Computed values

At the GGA-PBE level, wurtzite ZnS in P63mc, #186 (initial structure: wurtzite) shows an energy per atom referenced to form 1 in space group P63mc of 1.54 meV/atom.
According to GGA-PBE, 2H-SiC in P63mc (started as wurtzite) has an energy per atom referenced to form 1 in space group P63mc of 3.48 meV/atom.